At the detailed balance with unit sticking on rev-vdW-DF2 level, Al(N(CH3)2)2(Me-amd) adsorbed on Al/Cu-terminated θ-CuAl2(101) (Me-amd: N,N'-dimethylacetamidinate) (remark: this method missed its lab check on binding energies) shows a log10(k_des/s⁻¹) at 200 °C of -0.1, a log10(k_des/s⁻¹) at 300 °C of 3.8 and a log10(k_des/s⁻¹) at 400 °C of 6.5.
According to detailed balance with unit sticking on optB88-vdW//rev-vdW-DF2, BHF2 adsorbed on Pt(111) (remark: the same calculation in rev-vdW-DF2 missed its lab check on binding energies; some starts fell apart, so it may be short-lived) has a log10(k_des/s⁻¹) at 200 °C of 13.3, a log10(k_des/s⁻¹) at 300 °C of 13.4 and a log10(k_des/s⁻¹) at 400 °C of 13.4.
According to detailed balance with unit sticking on optB88-vdW//rev-vdW-DF2, I2* on Al-terminated D0₂₃ (tI16) ZrAl₃(110) (remark: the same calculation in rev-vdW-DF2 missed its lab check on binding energies; some starts fell apart, so it may be short-lived) has a log10(k_des/s⁻¹) at 200 °C of -0.9, a log10(k_des/s⁻¹) at 300 °C of 1.9 and a log10(k_des/s⁻¹) at 400 °C of 3.8.
At the detailed balance with unit sticking on rev-vdW-DF2 level, F_ad on Ir(100) (remark: this method missed its lab check on binding energies) shows a log10(k_des/s⁻¹) at 200 °C of -26.3, a log10(k_des/s⁻¹) at 300 °C of -19.2 and a log10(k_des/s⁻¹) at 400 °C of -14.2.
According to detailed balance with unit sticking on rev-vdW-DF2, SiF₃I adsorbate on the Si-terminated (021) surface of ZrSi₂ (axis setting c < a < b) (remark: this method missed its lab check on binding energies) has a log10(k_des/s⁻¹) at 200 °C of 12.3, a log10(k_des/s⁻¹) at 300 °C of 12.9 and a log10(k_des/s⁻¹) at 400 °C of 13.2.
According to detailed balance with unit sticking on rev-vdW-DF2, CH₄/Ti₅Si₃(0001) with mixed Si/Ti termination (remark: this method missed its lab check on binding energies; the program warned about an electronic state) has a log10(k_des/s⁻¹) at 200 °C of 11.8, a log10(k_des/s⁻¹) at 300 °C of 12.1 and a log10(k_des/s⁻¹) at 400 °C of 12.2.
At the detailed balance with unit sticking on rev-vdW-DF2 level, HF* on Rh(100) (remark: this method missed its lab check on binding energies) shows a log10(k_des/s⁻¹) at 200 °C of 11.4, a log10(k_des/s⁻¹) at 300 °C of 11.7 and a log10(k_des/s⁻¹) at 400 °C of 11.8.
At the detailed balance with unit sticking on rev-vdW-DF2 level, Al(CH3CH(CH2)CH3)2(CH2CHCH2) adsorbed on Al-terminated Ni2Al3(10-11) (remark: this method missed its lab check on binding energies; some starts fell apart, so it may be short-lived) shows a log10(k_des/s⁻¹) at 200 °C of -6.4, a log10(k_des/s⁻¹) at 300 °C of -1.9 and a log10(k_des/s⁻¹) at 400 °C of 1.3.
According to detailed balance with unit sticking on optB88-vdW//rev-vdW-DF2, PH₃ on Si-terminated Mo₅Si₃(110) (remark: the same calculation in rev-vdW-DF2 missed its lab check on binding energies) has a log10(k_des/s⁻¹) at 200 °C of 3.3, a log10(k_des/s⁻¹) at 300 °C of 5.6 and a log10(k_des/s⁻¹) at 400 °C of 7.1.
At the detailed balance with unit sticking on optB88-vdW//rev-vdW-DF2 level, Ru(chd)(CO)3 adsorbed on Ru/Si-terminated CsCl-type RuSi(110) (chd: 1,3-cyclohexadiene) (remark: the same calculation in rev-vdW-DF2 missed its lab check on binding energies) shows a log10(k_des/s⁻¹) at 200 °C of 0.1, a log10(k_des/s⁻¹) at 300 °C of 3.4 and a log10(k_des/s⁻¹) at 400 °C of 5.6.
At the detailed balance with unit sticking on optB88-vdW//rev-vdW-DF2 level, cyclo[CH2CH2CH2CHCH] adsorbed on Al/Cu-terminated η2-CuAl(001) (axes b < c < a) (remark: the same calculation in rev-vdW-DF2 missed its lab check on binding energies) shows a log10(k_des/s⁻¹) at 200 °C of 2.9, a log10(k_des/s⁻¹) at 300 °C of 5.4 and a log10(k_des/s⁻¹) at 400 °C of 7.2.